Task: estimate the r²SCAN result for Ca2Ni2Sn (space group #65).
Answer: sizes of spin moments (with spin-orbit coupling, Ni) 0.36 μB

Q: What does r²SCAN give for Mn3Sn2Ge (space group P6/mmm)?
A: The sizes of spin moments (with spin-orbit coupling, Mn) is 2.78 μB, the sizes of spin moments (with spin-orbit coupling, Ge) is 0.27 μB and the net spin moment (with spin-orbit coupling) is 7.57 μB per formula unit.

Task: estimate the r2SCAN+rVV10 result for OsBr2F2 (space group #65).
Answer: sizes of spin moments (with spin-orbit coupling, Os) 0.87 μB and sizes of spin moments (with spin-orbit coupling, F) 0.15 μB

Task: estimate the r2SCAN+U result for BaPuTi2O6 (space group #47).
Answer: sizes of spin moments (with spin-orbit coupling, Pu) 4.51 μB, sizes of spin moments (with spin-orbit coupling, Ti) 0.35 μB and net spin moment (with spin-orbit coupling) 5.85 μB per formula unit

Q: What does r²SCAN give for Mn4Pd5Au (space group C2/m)?
A: The sizes of spin moments (with spin-orbit coupling, Mn) is 4.15 μB.

Q: What does r²SCAN give for MnPt7Si2 (space group #139)?
A: The sizes of spin moments (with spin-orbit coupling, Mn) is 4.16 μB.

Q: What does r²SCAN give for Tl3NpF8 (space group Pm-3m)?
A: The sizes of spin moments (with spin-orbit coupling, Np) is 1.72 μB.

Q: What does r²SCAN give for W2RuIr9 (space group #123)?
A: The sizes of spin moments (with spin-orbit coupling, Ru) is 0.00 μB.

Task: estimate the r²SCAN result for Ti2CrIr2CuAl2 (space group P-4m2).
Answer: sizes of spin moments (with spin-orbit coupling, Cr) 2.54 μB

Task: estimate the r²SCAN result for U3Au3Sn4 (space group #220).
Answer: sizes of spin moments (with spin-orbit coupling, U) 2.31 μB

Q: What does r2SCAN+rVV10 give for CsMnPaSe4 (space group P21/m)?
A: The sizes of spin moments (with spin-orbit coupling, Mn) is 3.98 μB and the sizes of spin moments (with spin-orbit coupling, Pa) is 0.16 μB.

Task: estimate the r²SCAN result for NpRh3H (space group Pm-3m).
Answer: sizes of spin moments (with spin-orbit coupling, Np) 2.70 μB and net spin moment (with spin-orbit coupling) 0.00 μB per formula unit

Task: estimate the r²SCAN result for NaY2IrO6 (space group #14).
Answer: sizes of spin moments (with spin-orbit coupling, Ir) 0.74 μB

Task: estimate the r²SCAN result for FeAm4OS6 (space group P63mc).
Answer: sizes of spin moments (with spin-orbit coupling, Fe) 3.52 μB, sizes of spin moments (with spin-orbit coupling, Am) 5.30 μB, sizes of spin moments (with spin-orbit coupling, S) 0.16 μB and net spin moment (with spin-orbit coupling) 19.38 μB per formula unit

Q: What does r2SCAN+U give for CuSnF6 (space group #15)?
A: The sizes of spin moments (with spin-orbit coupling, Cu) is 0.83 μB.

Task: estimate the r²SCAN result for Fr2EuF4 (space group I4/mmm).
Answer: sizes of spin moments (with spin-orbit coupling, Eu) 6.63 μB and net spin moment (with spin-orbit coupling) 6.94 μB per formula unit

Q: What does r2SCAN+rVV10 give for K2VTe3 (space group #2)?
A: The sizes of spin moments (with spin-orbit coupling, V) is 0.89 μB.

Task: estimate the r²SCAN result for Rb4CaPu3O8 (space group R-3m).
Answer: sizes of spin moments (with spin-orbit coupling, Pu) 3.97 μB and net spin moment (with spin-orbit coupling) 13.54 μB per formula unit

Q: What does r²SCAN give for Tl2CuPu3O12 (space group #12)?
A: The sizes of spin moments (with spin-orbit coupling, Cu) is 0.54 μB.

Task: estimate the r2SCAN+U result for InPuCl4 (space group #15).
Answer: sizes of spin moments (with spin-orbit coupling, Pu) 4.54 μB and net spin moment (with spin-orbit coupling) 4.85 μB per formula unit

Q: What does r2SCAN+U give for KAcCoO4 (space group #11)?
A: The sizes of spin moments (with spin-orbit coupling, Co) is 2.95 μB and the sizes of spin moments (with spin-orbit coupling, O) is 0.37 μB.

Q: What does r²SCAN give for Au2TiAl (space group #123)?
A: The sizes of spin moments (with spin-orbit coupling, Ti) is 0.87 μB and the net spin moment (with spin-orbit coupling) is 1.11 μB per formula unit.

Q: What does r²SCAN give for PuAuSbH (space group #129)?
A: The sizes of spin moments (with spin-orbit coupling, Pu) is 4.42 μB.

Q: What does r2SCAN+U give for Cu2MnPaO6 (space group #1)?
A: The sizes of spin moments (with spin-orbit coupling, Cu) is 0.60 μB and the sizes of spin moments (with spin-orbit coupling, Mn) is 3.33 μB.